Within r2SCAN+rVV10, H2O on monoclinic ZrO2(001) after fluorination to 7.5 bridging F per square nanometre (non-dissociative adsorption, θ = 0.93 nm⁻²) is found to have a shortest interfacial O-Zr bond, adsorbate O to substrate Zr of 2.30 Å, a r_min(H···O), hydrogen bond O–H···O with adsorbate as H donor of 1.95 Å and a largest change in O-H bond length on adsorption of 0.022 Å.